With HSEsol, we obtain for CuAgB2F10 in P4 (remark: doubtful: the k-mesh, or the interpolation on it, may be too coarse) a magnetic moment per atom of 0.06 μ_B/atom.
Calculations on the tetragonal CoPdSi(100) surface in P4/nmm (3.5 Å thin film) with DFT-r2SCAN yield a magnetic moment per atom of 0.51 μ_B/atom.
With DFT-PBEsol, we obtain for a (0001) slab of Rh2Co (~13 Å slab cut parallel to {111} of the cubic parent structure, with Ru occupying the outermost Rh sites) a magnetic moment per atom of 0.56 μ_B/atom.
With r2SCAN+rVV10, we obtain for the tetragonal CrSnO4(100) surface in I-4m2 (3.8 Å thin film) a magnetic moment per atom of 0.33 μ_B/atom.
With rVV10, we obtain for the (110) surface of NbCr in Pm-3m (6.5 Å film) a magnetic moment per atom of 0.49 μ_B/atom.
Calculations on rhombohedral LuY2FeCo8 in R3m with N12 yield a magnetic moment per atom of 0.90 μ_B/atom.
Calculations on tetragonal ErAgTe2 in P-42_1m with MVS yield a magnetic moment per atom of 0.75 μ_B/atom.
Calculations on orthorhombic MnFe2Ni3 in Amm2 with BEEF-vdW yield a magnetic moment per atom of 1.60 μ_B/atom.
Calculations on rhombohedral AuCrTe2 in R-3m with DFT-PBEsol yield a magnetic moment per atom of 0.75 μ_B/atom.
With DFT (LDA), we obtain for the orthorhombic CrPdAs(010) surface in Pnma (7.5 Å thin film) a magnetic moment per atom of 1.02 μ_B/atom.
Calculations on the tetragonal MnPt7Si2(100) surface in I4/mmm (5.9 Å thin film) with DFT-r2SCAN (remark: not the ground state) yield a magnetic moment per atom of 0.48 μ_B/atom.
Calculations on Y2CuS2Te2O14 in P-1 with DFT-HSE06 yield a magnetic moment per atom of 0.05 μ_B/atom.
With DFT-r2SCAN, we obtain for the (110) surface of Fe4PtPd2Ni3 in P4mm (3.7 Å film) a magnetic moment per atom of 1.65 μ_B/atom.
With TPSS, we obtain for orthorhombic Hf2TiVO8 in Imm2 a magnetic moment per atom of 0.08 μ_B/atom.
With HISS, we obtain for the monoclinic CoPd2(001) surface in C2/m (11.9 Å thin film) (remark: doubtful: the cells may be in different spin or electronic states, so their differences needn't come from the stated change) a magnetic moment per atom of 0.96 μ_B/atom.
With r2SCAN+rVV10, we obtain for the cubic ZrRuFeSn(110) surface in F-43m (11.1 Å thin film) a magnetic moment per atom of 0.54 μ_B/atom.